DFT results

ruthenium monosilicide (RuSi) (Pm3̄m), dissolved Hf, rich limits set by the pure elements or spontaneous vacancies, ignoring other compounds; DFT-r2SCAN (remark: this method missed its lab check); equilibrium activation energy for diffusion by the Si vacancy mechanism, relative to its most stable site (Ru-rich limit): 3.98 eV; equilibrium activation energy Q for diffusion via Si vacancies in the Si-rich limit, measured from its lowest-energy site: 4.25 eV